DFT results

Crystal  Space group  System  Theory  Remark  Result
the aqueous half-reaction [RuO2(H2O)4]²⁺ + 2 H⁺ + 2 e⁻ ⇌ [RuO(H2O)5]²⁺  -  -  PBE0-D3(BJ)/SMD//B3LYP-D4 with 12 explicit outer waters  the method's mean absolute error on like measurements is 0.19 V  standard half-cell reduction potential versus SHE 1.45 V
α-cristobalite SiO2(101) with 4.9 single silanols per nm²  -  reaction O-Hf(NEtMe)3* + AcOH → O-Hf(NEtMe)2(OAc)* + HNEtMe (co-reactant's ligand exchange; following O-H* + Hf(NEtMe)4 → O-Hf(NEtMe)3* + HNEtMe; the grafted Hf is bonded to one O and one OH of the surface), 1.63 nm² cell  ωB97M-V//r²SCAN+rVV10  not checked against measurements  adsorption energy before reaction, E(adsorbed) − E(separated) -0.85 eV; ΔE_rxn from the separated reactants to the separated products, at the most favourable site found -1.24 eV
Ru–Ru pair (neutral atoms, isolated)  -  lowest electronic state found, relative to the separate atoms  scalar-relativistic CCSD(T)  not checked against measurements  V(r = 1.1 Å) 109.1 eV; V(r = 1.2 Å) 63.77 eV; V(r = 1.5 Å) 8.693 eV; V(r = 1.6 Å) 2.819 eV; V(r = 1.8 Å) -2.027 eV; V(r = 2 Å) -2.705 eV
amorphous indium gallium zinc oxide with an atomic ratio of In:Ga:Zn = 1:1:2  -  O atom (bonded to 2 Ga and 1 Zn; 3.66 Å from the defect) at an O vacancy holding one H (charge -1; as H on metal; the missing O was bonded to 2 Ga and 1 Zn; nearest metals In at 1.8 Å, Zn at 2.1 Å, Ga at 2.7 Å, In at 3.0 Å and Ga at 3.1 Å)  r2SCAN  not checked against measurements; a learned potential made the glass; it may ionize in a larger cell; metals trap two of the electrons, and in HSE06 such forms are almost never as stable as charge +1; without the cell's charged background, about 0.2 eV higher per unit of positive charge; with the core hole its sign may differ  O 1s XPS binding energy shift (initial-state approximation) referenced to the mean of all O sites in the defect-free film -0.16 eV; change in the atom's initial-state O 1s binding energy on introducing the defect -0.67 eV
polar o-Hf0.5Zr0.5O2 with 6.25% of the cations replaced by Y and 1.56% of the O sites left vacant as compensation  -  (111) film at -1% biaxial strain, one quasi-random Hf15Zr15Y2O63 cell, uniform polarization reversal through the tetragonal structure  PBEsol  not checked against measurements  total energy change on polarization reversal with the dopant configuration frozen 16.9 meV per formula unit; Ps = ΔP/2 along the c axis 51.1 μC/cm2
a-Ta2O5 with a surface OH coverage of 4.7 per nm²  -  reaction MoCl5 → MoCl4* + Cl* at a full inhibitor layer of acetic acid (bound by AcOH + OH* → C2H3O2* + H2O; 3.9 per nm²), 1.27 nm² cell  HSE06-D3(BJ)//r²SCAN+rVV10  not checked against measurements; a lower path may exist; one patch of a glass that a learned potential made; the reference layer relaxed to a lower form; the slab has a lower form; the top may be a constrained point on the way into the layer  ETS relative to the separated reactants -0.22 eV
the reaction 32 Mo(s) + Mo(acac)3(g) → 15 Mo2C(s) + 3 MoO2(s) + 21/2 H2(g)  -  acac: acetylacetonate  rev-vdW-DF2  this method missed its lab check, putting depositions too far uphill  electronic energy change of the reaction, ΔE -12.75 eV; reaction Gibbs energy at 200 °C with all gaseous species at partial pressures of 1 bar -20.01 eV; reaction Gibbs energy at 300 °C with all gaseous species at partial pressures of 1 bar -20.94 eV; reaction Gibbs energy at 400 °C with all gaseous species at partial pressures of 1 bar -21.92 eV
(111)-oriented TiN with O on every N site of the next growth layer and H attached to one of every three such O atoms  -  F atom (bonded to Ti of the surface) of reacted ClF3 (split into Cl (on Ti), 2 × F (on Ti) and HF (with H from the slab, with no bond to the surface)), coverage 1.08 per nm²  r²SCAN ΔSCF on r²SCAN+rVV10 geometries  its lab check passed, but had no case like this; an idealized termination; other products may be lower  F 1s BE (vs. EF, one-point calibration to experiment) 683.84 eV
bare W(110)  -  surface W atom (bonded to 10 W, and to O and Ru of the adsorbate; 0.1 Å above the adsorbate-free surface's top heavy atom; one of 2 alike) beside reacted RuO4 (split into Ru (on W) and 4 × O (on W)), coverage 0.88 per nm²  RPBE ΔSCF on r²SCAN+rVV10 geometries  its lab check passed, but had no case like this; other products may be lower  W 4f7/2 BE (vs. EF, one-point calibration to experiment) 31.45 eV; ΔEB(W 4f7/2) relative to the substrate line 0.06 eV
Nd-doped layered hexagonal GaN (8.33% of cation sites, layers held flat)  -  stress-free, one quasi-random Ga44Nd4N48 cell  r²SCAN+rVV10  not checked against measurements  a-axis lattice parameter 3.373 Å; cell length c 4.775 Å
bare NiAl(110)  -  intact adsorbed SiHMe3, coverage 1.08 per nm²  r²SCAN on r²SCAN+rVV10 geometries  -  work function of the adsorbate-covered surface 3.88 eV
wurtzite-type Al0.75Sc0.25N containing Si at 6.25% of cation sites and charge-balancing cation vacancies at 2.08% of cation sites  -  stress-free, one quasi-random Al32Sc12Si3N48 cell  r²SCAN+rVV10  -  static dielectric constant perpendicular to c at fixed strain 9.26; ε33^S (static) 12.28
a-InGaO (In:Ga = 1:2)  -  H atom (neighbours Ga at 1.79 Å (which has 3 O), Ga at 2.16 Å (4 O); nearest O at 2.32 and 2.51 Å; H at 0.910 Å) at an O vacancy holding two H (charge +1; as H2; the missing O was bonded to 4 Ga; nearest metals Ga at 1.9 Å, Ga at 2.2 Å, Ga at 2.3 Å, Ga at 2.3 Å and Ga at 3.3 Å)  HSE06 on r²SCAN geometries  a learned potential made the glass; this form is never the stable one in HSE06  spin-up minus spin-down s-electron count in the atomic PAW sphere 0.030 electrons
orthorhombic molybdenum rhodium phosphide (MoRhP)  Pnma, orthorhombic  r2SCAN structure, axes b < a < c  HSE06  -  average Fermi velocity 3.27 ×10⁵ m/s
Nb(110) with 3.3 Br per nm² on its terrace  -  etch step *NbBr2 + *Br → NbBr3(g) (the Nb is an adatom, and takes Br from the terrace), 1.23 nm² cell  r²SCAN+rVV10  not checked against measurements; the open-shell product is less sure  net reaction energy after product desorption 5.91 eV; desorption energy of the volatile product 5.70 eV
bare Cu(111) surface  -  reaction Mo(NtBu)2(NMe2)2 → Mo(NtBu)(NMe2)2* + NtBu* (Mo(NtBu)2(NMe2)2 = bis(tert-butylimido)bis(dimethylamido)molybdenum), 1.48 nm² cell, gas at 10 Pa  transition-state theory on r²SCAN+rVV10  this method missed its lab check on sticking probabilities; with estimated vibrations  log10 of the first-order pre-exponential factor for reaction of the adsorbed species in s⁻¹ at 250 °C 13.8; log10(k/s⁻¹) from the adsorbed state at 250 °C 2.9
ZrO2 (polar orthorhombic, Pca2_1) co-doped with Al on 12.5% and Ti on 6.25% of cation sites, with charge-compensating vacancies on 3.12% of the O sublattice  -  stress-free, one quasi-random Zr26Al4Ti2O62 cell, single domain, axis 1 the long one and 3 along the polarization as counted from fluorite  PBEsol  not checked against measurements  second-order elastic constant C44 63 GPa; second-order elastic constant C55 44 GPa; second-order elastic constant C66 72 GPa
Zn substituting for one Ir atom at a depth of 3.5 Å in Si-terminated IrSi(011)  -  axes b < a < c  rev-vdW-DF2  this method missed its lab check on pure metals; a whole plane shifted sideways, so it may depend on the slab's size  substitutional formation energy E_form (Zn supplied by solid zinc, Ir removed to solid iridium) 0.87 eV
dissociation of adsorbed SiI2OCH3 into SiIOCH3* and I* on Si-terminated TaSi2(10-12)  -  -  harmonic transition-state theory on r²SCAN+rVV10//rev-vdW-DF2  the same calculation in rev-vdW-DF2 missed its lab check on barriers  decadic logarithm of the forward rate coefficient in s⁻¹ at 200 °C 9.7; decadic logarithm of the forward rate coefficient in s⁻¹ at 300 °C 10.1; decadic logarithm of the forward rate coefficient in s⁻¹ at 400 °C 10.4
one Ru atom on unsupported 1H-MoS2 monolayer at 2% biaxial tensile strain with a closest pair of S vacancies split between the two faces  -  where it lands  r²SCAN+rVV10  -  Bader effective charge of Ru, positive for electron loss 0.06 e; μ_Ru (Hirshfeld) 1.88 μ_B; total magnetization 2 μ_B; minimum Ru–Mo distance 2.56 Å
the reaction SiCH3* + H* → CH4* + Si* on Si-terminated tetragonal MoSi2(112) precovered with 14.5 O per nm²  -  1.24 nm² cell  optB88-vdW//rev-vdW-DF2  the same calculation in rev-vdW-DF2 missed its lab check on clean surfaces' barriers; the surface itself rearranges; the layer rearranges into a higher form than its reference, and a lower one may exist; the layer has a lower arrangement that the search missed; may include a further rebuilding of the surface; the products may have a lower form, or attract  reverse activation energy relative to the separately adsorbed products 0.98 eV
gaseous SiEt3  -  name: triethylsilicon  binary-encounter-Bethe (BEB) theory on Hartree-Fock orbitals with an ωB97M-V threshold  not checked against measurements  maximum of the total ionization cross section σ_ion(E) for electron collisions 20.2 Å²; electron impact energy at maximum σ_ion 70 eV
low-density a-InGaZnO4 model with ρ = 5.24 g·cm⁻³  -  O atom (of a hydroxyl; neighbours Zn at 2.03 Å (which has 4 O), Zn at 2.11 Å (4 O), Zn at 2.12 Å (4 O); H at 0.971 Å; 0.97 Å from the defect) at interstitial H (charge +1; as a hydroxyl; nearest metals Zn at 2.5 Å, Zn at 2.6 Å, Zn at 2.6 Å, In at 2.7 Å and In at 3.2 Å)  r²SCAN with half a core hole  such values missed their lab check; a learned potential made the glass; includes a lasting rearrangement of the glass  ΔE_onset (O K-edge XAS, relative to the same atom without the defect) 2.28 eV; shift in the center of gravity of the O K-edge absorption relative to the same atom without the defect 1.42 eV
theta-Al2O3  C2/m, monoclinic  Al-site vacancy (V_Al), charge 0, spin 3/2, on the Al site with 4 O at a mean 1.77 Å, about C2 symmetry, nucleus: O with 3 Al at 1.75 to 1.85 Å, 2.7 Å from the atom with the most spin, mean of 2 alike  HSE06  the ground state is unsure  ¹⁷O A-tensor eigenvalue of smallest magnitude -0.23 MHz; oxygen-17 hyperfine interaction tensor eigenvalue with the middle absolute value -0.67 MHz; ¹⁷O A-tensor eigenvalue of largest magnitude -3.99 MHz; core spin-polarisation contribution to A_iso(¹⁷O) 0.98 MHz
Rh2P  Fm-3m  (111) top surface, current in that plane and perpendicular to [10-1], single crystal with fully diffuse surfaces  r²SCAN + a Boltzmann size-effect model  not checked against measurements; its bulk resistivity comes from a calculation that missed its lab check  295 K resistivity of a square nanowire, 5 nm × 5 nm cross-section 20.2 uOhm cm; 295 K resistivity of a square nanowire, 10 nm × 10 nm cross-section 12.4 uOhm cm; 295 K resistivity of a square nanowire, 20 nm × 20 nm cross-section 8.17 uOhm cm
gaseous LiH⁺  -  doublet, in loosely held pieces, cation of: lithium hydride  ωB97X-D3(BJ)  -  zero-point vibrational energy (ZPVE) 0.029 eV; vibrational frequency (harmonic) 469 cm-1
amorphous indium gallium zinc oxide with an atomic ratio of In:Ga:Zn = 1:1:4  -  O atom (bonded to 2 In and 1 Zn; 3.00 Å from the defect) at an O vacancy (charge +2; the missing O was bonded to 1 In and 3 Zn; nearest metals In at 2.0 Å, Zn at 2.4 Å, Zn at 2.4 Å, Zn at 2.5 Å and Zn at 3.1 Å)  HSE06 on r²SCAN geometries  such values missed their lab check; a learned potential made the glass  NQCC C_Q for ¹⁷O 6.46 MHz
the gas-phase reaction Ag(hfac)(N2) → Ag(hfac) + N2  -  hfac: hexafluoroacetylacetonato  a collision-limit estimate on CCSD(T)//PBE0-D3(BJ)  not checked against measurements  log10 of the upper limit to the high-pressure-limit rate constant (s⁻¹) at 200 °C 12.4
ZrO2  Pca21  Au on Zr's site, with the pure elements as reservoirs  HSE06  a hybrid suits this metal reservoir poorly; not checked against measurements  formation energy with the Fermi level at midgap 11.69 eV; favored charge state for the Fermi level at the gap center -1 e; ΔEf(q = +1) with the Fermi energy at the VBM 11.58 eV; ΔEf(q = 0) with the Fermi energy at the VBM 12.99 eV; ΔEf(q = -1) with the Fermi energy at the VBM 14.45 eV; ΔEf(q = -2) with the Fermi energy at the VBM 17.37 eV
tetragonal (P42/nmc) ZrO2 with Y on 12.5% of the cation sites and F on 6.25% of the anion sites  -  stress-free, one quasi-random Zr28Y4O60F4 cell  LDA  the same calculation in r2SCAN+rVV10 missed its lab check  ⟨ε^S⟩, static relative permittivity 39.3; minimum principal static dielectric constant (clamped, constant strain) 22.2; middle principal static relative permittivity at fixed strain 45.3; largest eigenvalue of the static dielectric tensor at fixed strain 50.4
a free-standing (101) film of 5 cation layers cut from tetragonal (P42/nmc) HfO2  -  indexed on a 3.6 × 3.6 × 5.2 Å cell, with 4 × (O replaced by 2 F) on each face per 45 Å² cell  r²SCAN+rVV10  not checked against measurements; it may have no barrier to the lower form; only metastable  ⟨q_Bader⟩ of cations in cation layer 1 (surface layer = 1, average of both faces) 2.74 e; ⟨q_Bader⟩ of cations in cation layer 2 (surface layer = 1, average of both faces) 2.67 e; ⟨q_Bader⟩ of cations in cation layer 3 (surface layer = 1, average of both faces) 2.67 e
a-InGaO (In:Ga = 1:1)  -  O atom (bonded to 2 In and 1 Ga; to 2 In and 2 Ga without the defect; 2.64 Å from the defect) at an O vacancy (charge 0; the missing O was bonded to 4 In; nearest metals In at 1.7 Å, In at 2.1 Å, In at 2.5 Å, In at 2.6 Å and Ga at 3.8 Å)  r2SCAN  not checked against measurements; a learned potential made the glass; includes a lasting rearrangement of the glass; with the core hole its sign may differ  O 1s XPS binding energy shift (initial-state approximation) referenced to the mean of all O sites in the defect-free film 0.06 eV; change in the atom's initial-state O 1s binding energy on introducing the defect 0.13 eV